Calculated properties

r2SCAN gives ordered KNa0.5Li0.5ZnO2 [Cm] an electron band mass of 0.36 m0.
HSE06 predicts that Al2CO [P-4m2] has an electron band mass of 0.28 m0.
SOGGA gives SnPb3F4Br4 [Cm] an electron band mass of 0.34 m0.
r2SCAN gives YSc6AlN8 [Cmmm] (remark: doubtful) an electron band mass of 0.26 m0.
PBEsol gives Al2SiTe [I-42d] (remark: doubtful) an electron band mass of 0.33 m0.
PBEsol gives LiYTe2 [R-3m] an electron band mass of 0.36 m0.
optB88-vdW gives BaSrBiI [R3m] an electron band mass of 0.17 m0.
PBEsol predicts that AgAsN2 [I-42d] (remark: doubtful: the gap is so narrow that the bands may be inverted) has an electron band mass of 0.15 m0.
PBEsol gives LiBeBi [P63mc] an electron band mass of 0.34 m0.
TM gives SrCaAlNbO6 [F-43m] an electron band mass of 0.87 m0.
r2SCAN predicts that ordered MgS0.8Te0.2 [I-4] has an electron band mass of 0.25 m0.
TASK predicts that In2S2Se [I41md] has an electron band mass of 0.39 m0.
r2SCAN+rVV10+SOC gives CsBaBr3 [Pnma] an electron band mass of 0.57 m0.
vdW-DF3-opt2 gives Sr2BiSbO6 [R-3] an electron band mass of 0.49 m0.
PBEsol gives YGaN2 [P3m1] an electron band mass of 0.14 m0.
r2SCAN predicts that ordered Ba2.5Sr0.5OS2 [C2/m] (remark: doubtful) has an electron band mass of 0.48 m0.
MS1 predicts that KBa2SbO [P4/mmm] has an electron band mass of 0.18 m0.
r2SCAN predicts that SrGa2SiN4 [I-42m] has an electron band mass of 0.21 m0.
vdW-DF2 predicts that Be3Zn2Se5 [R3m] has an electron band mass of 0.19 m0.
r2SCAN predicts that ordered In0.4Al0.6As0.8Sb0.2 [R3m] has an electron band mass of 0.08 m0.
vdW-DF2 gives LuMgNO [P4/mmm] an electron band mass of 0.21 m0.
mBEEF predicts that Ca2CdI6 [P-31m] (remark: doubtful) has an electron band mass of 0.72 m0.
BEEF-vdW predicts that ordered Mg0.5Cd0.25Zn0.25Te [Cm] has an electron band mass of 0.13 m0.
PBEsol predicts that PdV2O6 [C2/m] has an electron band mass of 1.74 m0.
r2SCAN predicts that NaLiH6PtO6 [P3] has an electron band mass of 1.28 m0.
r2SCAN predicts that ordered In0.5Ga0.5AsO4 [C2] has an electron band mass of 0.45 m0.
r2SCAN gives K4ZnBi2 [R-3m] an electron band mass of 0.21 m0.
r2SCAN gives GaVO4 [Cmcm] (remark: doubtful) an electron band mass of 3.37 m0.
PBEsol gives Ca2AuP [Fm-3m] (remark: doubtful: the gap is so narrow that the bands may be inverted) an electron band mass of 0.13 m0.
PBEsol gives SrGeV2O8 [P-3] (remark: doubtful) an electron band mass of 3.35 m0.
HSE06+D3(BJ) predicts that In2Sb2Te3Se3 [Pm] has an electron band mass of 0.17 m0.
LDA (VWN) gives BaSr2O3 [P-3m1] an electron band mass of 0.53 m0.